crystal & space group & system & functional & remark & result \\
\hline
alpha-Al2O3 & R-3c & interstitial F, charge +1, no free-carrier scattering, 1e20 defects/cm³ & PBEsol (partly with r2SCAN force constants) + T-matrix and Boltzmann transport & the same calculation in r2SCAN missed its lab check on dopants that give free carriers; the defect's scattering is probably a little low & average rate of phonon scattering by defects at 2 THz 2.6 ns⁻¹; average rate of phonon scattering by defects at 3 THz 21 ns⁻¹; average rate of phonon scattering by defects at 4 THz 190 ns⁻¹; average rate of phonon scattering by defects at 6 THz 140 ns⁻¹; average rate of phonon scattering by defects at 8 THz 120 ns⁻¹; average rate of phonon scattering by defects at 12 THz 140 ns⁻¹ \\
short-circuited RuO$_{2}$(100)/Pca2_1-Hf$_{0.5}$Zr$_{0.5}$O$_{2}$(001)/RuO$_{2}$(100) heterostructure with each electrode terminated by its O plane & - & 8 cation planes thick, ordered alloy, rutile RuO2 strained to fit the film, abrupt single-domain model, polarization counted from cubic fluorite, with 1/2 O removed and 1/2 N added for each outermost cation at its top interface & PBEsol on r2SCAN+rVV10 geometries & not checked against measurements; an electrode reconstructed; sensitive to spin; such voltages were far off in lab checks, mostly with the wrong sign & built-in potential at zero displacement field (top minus bottom electron barrier) -0.69 V \\
amorphous HfO2 with 6.7 F per nm² & - & surface Hf atom (bonded to 5 O and F, and to O of the adsorbate; 3.3 Å below the adsorbate-free surface's top heavy atom) beside intact adsorbed hexafluoroacetylacetone (enol), coverage 0.84 per nm² & HSE06 ΔSCF on r2SCAN+rVV10 geometries & its lab check passed, but had no case like this; one small patch, and a learned potential made the glass; the surface is metastable, as it has a lower form; a bond of the surface opens; less sure for a transition metal in a compound & Hf 4f7/2 relative binding energy (substrate line set to zero) 0.54 eV \\
additional C atom in a-Ru$_{37}$Ta$_{37}$N$_{26}$ & - & in one cell, at the most stable site, with nearby atoms Ru 2.04, Ta 2.15, Ru 2.17, Ta 2.18, Ta 2.20, Ta 2.29 Å away & r²SCAN & a learned potential made the glass & C Bader charge -1.49 e; approximate V̄_C per atom 4.4 Å3; max. host atom displacement (Ta moves most) 0.16 Å \\
the reaction TaCpN* + H* → TaN* + CpH* on N-terminated ε-TaN(10-11) & - & - & harmonic transition-state theory on r2SCAN+rVV10//rev-vdW-DF2 & the same calculation in rev-vdW-DF2 missed its lab check on barriers; the saddle is only one stage's, and another may be higher; DFT didn't follow the whole path & log10 of the forward reaction rate per site in s⁻¹ at unit coverages and 200 °C -20.5; log10 of the forward reaction rate per site in s⁻¹ at unit coverages and 300 °C -14.7; log10 of the forward reaction rate per site in s⁻¹ at unit coverages and 400 °C -10.6; log10 of the backward rate constant in site⁻¹ s⁻¹ at 300 °C and unit coverages -1.5 \\
orthorhombic diantimony triselenide & - & Pd at the Sb position, Wyckoff 4c, CN = 5 (Se), d$_{avg}$ = 2.84 Å & DD-RSH-CAM & - & upper limit of the stable charge-state range 1 e \\
aqueous-phase oxidation of the Si-Si bond of SiH(OSiH$_{3}$)$_{2}$-SiH$_{3}$ (Si native-oxide cluster model) by H$_{2}$O$_{2}$ + HF & - & one-step oxidation mechanism, with 3 additional explicit waters, etchant as a preformed complex at 1 M & PBE0-D3(BJ)/SMD//B3LYP-D4 & this method missed its lab check & free energy of the pre-reaction complex with respect to the isolated reactants at 25 °C 33.1 kJ/mol; Gibbs energy of the transition state relative to the separated reactants (2 Si-O bonds form, Si-Si breaks, O-O breaks and 4 H transfers, 25 °C) 95.3 kJ/mol; product-complex free energy at 25 °C, referenced to the free reactants -503.1 kJ/mol \\
two-layer MgBr$_{2}$ in parallel orientation (bottom layer AbC, top layer BcA) & - & registry given bottom first, anions in caps & DFT-LDA & not checked against measurements & relative energy with respect to AbC AbC stacking 1.77 meV per unit cell; interlayer spacing d (between the facing atomic planes) 3.151 Å; interlayer shear mode frequency in the rigid-layer approximation 14.4 1/cm; interlayer breathing mode frequency in the rigid-layer approximation 31.8 1/cm \\
Nb & Im-3m & Sc on Nb's site at the top of the slip by 1/2[1-11] on (110) & r²SCAN & not checked against measurements & segregation energy at the site closest to the fault plane (negative = bound) -0.287 eV; Δγ per 1% of sites (dilute random solution estimate) -9.9 mJ/m² \\
amorphous SiO2 with 4.1 OH per nm² & - & Sb atom (in C2H6NSb; bonded to N, and to 2 O of the surface) of the adsorbed product of the step O-H* + O-Sb(NMe2)2* → (O)2Sb(NMe2)* + HNMe2 (earlier: Sb(NMe2)3 binds at O-H and loses NMe2 as HNMe2), coverage 0.69 per nm² & r2SCAN on r2SCAN+rVV10 geometries & one small patch, and a learned potential made the glass; the surface is metastable, as it has a lower form; the product may have lower forms & atoms-in-molecules (AIM) charge on Sb in the ground state 1.89 e \\
antiferrodistortive strontium titanium trioxide & - & Mn at the Ti position, charge 0, spin 3/2, about C1 symmetry, nucleus: Sr with 12 O at 2.67 to 2.88 Å, 3.34 Å from the atom with the most spin, mean of 6 alike & r2SCAN on HSE06 geometries & some of the distortion may be the host's own; its structure isn't quite that of the measured centre & ⁸⁷Sr quadrupolar coupling constant C$_{Q}$ 2.50 MHz; spin-up minus spin-down electron count in the atom's Voronoi cell 0.002 electrons \\
wurtzite gallium mononitride & P6$_{3}$mc, hexagonal & Na at the Ga position, charge state +1, 3 unpaired electrons, free-carrier scattering neglected, defect concentration 1 × 10²⁰ cm⁻³, directionally averaged & r2SCAN + T-matrix and Boltzmann transport & this method missed its lab check on dopants that give free carriers; the defect's scattering is probably a little low; leaves out scattering by the defect's spin or reorientation; the change in the bonds probably reaches beyond the atoms calculated; sensitive to a small gap between the defect's levels & κ$_{lat}$(200 K) 114 W/m·K; κ$_{lat}$(400 K) 69.0 W/m·K; κ$_{lat}$(600 K) 52.5 W/m·K \\
a free-standing (110) film of 6 cation layers cut from rutile (P42/mnm) TiO2 & - & 2×1 cell, bare, doped with 1 Hf for Ti per 38 Å² cell, dopants in the middle layers & r2SCAN on r2SCAN+rVV10 geometries & not checked against measurements & solution energy (taking up monoclinic HfO2 and giving off rutile TiO2) 0.571 eV per Hf; vacuum-level step change abs(ΔE$_{vac}$(doped) − ΔE$_{vac}$(undoped)) 0.22 eV \\
(0001) facet of LaF$_{3}$ & - & ligand transfer F* + AlCl(CH3)2 → CH3* + AlFCl(CH3), which hands CH3 to a top La atom (originally bonded to 9 F; already with 1 CH3 in place of as many F), 1.33 nm² supercell & r2SCAN+rVV10 & not checked against measurements; the ligand ends on another atom & energy of the separated products relative to the separated reactants 0.99 eV; desorption energy of the volatile product 1.32 eV \\
a free-standing (111) film of 6 cation layers cut from polar orthorhombic (Pca21) HfO2 & - & polar axis c, with 1 × (OH⁻ added on the positive face and H⁺ added on the negative face), doped with 1 La for Hf and 1 interstitial H per 45 Å² cell, dopants in the outermost cation layer at the polarization's negative face & PBEsol on r2SCAN+rVV10 geometries & not checked against measurements; sensitive to the arrangement of H & dopant-induced shift in the vacuum-level step ΔE$_{vac}$ (P+ surface minus P− surface) 0.90 eV \\
amorphous In-Zn-O with In:Zn = 2:1 & - & In atom (bonded to 5 O at 2.06 to 2.24 Å) (the higher in coupling of 2 such), defect-free, melt-quenched sample 8 & LAK on r2SCAN geometries & such values missed their lab check, which had only other elements; a learned potential made the glass & ¹¹⁵In NQCC (C_Q) 96 MHz \\